Task: estimate the LDA result for In3BP2As2 [Pmm2] (remark: without LO-TO splitting).
Answer: highest-frequency Γ mode without LO–TO splitting 591 cm⁻¹